Simulation summary

Within PBEsol, Al$_2$Ga$_3$NP$_4$ [R3m] is found to have a lowest optical phonon at the zone centre (negative if imaginary) of 57.23 cm⁻¹.
magnesium metasilicate (MgSiO$_3$) [C2/m] was studied in MACE-MPA-0 (machine-learned potential), where its lowest optical phonon at the zone centre (negative if imaginary) equals 142.5 cm⁻¹.
Within SevenNet-0 (machine-learned potential), NiPt$_3$S$_4$ [Pmmm] is found to have a lowest optical phonon at the zone centre (negative if imaginary) of 44.15 cm⁻¹.
Within PET-OMAD-S (machine-learned potential), MoN$_2$Ti [P$\bar{6}$m2] is found to have a lowest optical phonon at the zone centre (negative if imaginary) of 229.5 cm⁻¹.
Within MACE-MPA-0 (machine-learned potential), RuIrO4 [P-421m] is found to have a lowest optical phonon at the zone centre (negative if imaginary) of 144.7 cm⁻¹.
Within PET-OMat-S+D3(BJ) (machine-learned potential), S$_4$Se$_2$Sn$_3$ [Cm] is found to have a lowest optical phonon at the zone centre (negative if imaginary) of 57.20 cm⁻¹.
Within MACE-MPA-0 (machine-learned potential), NbNiSi [P4$_2$/mmc] is found to have a lowest optical phonon at the zone centre (negative if imaginary) of 12.99 cm⁻¹.
CdHgSTe [P3m1] was studied in PET-OMAD-S (machine-learned potential), where its lowest optical phonon at the zone centre (negative if imaginary) equals 13.09 cm⁻¹.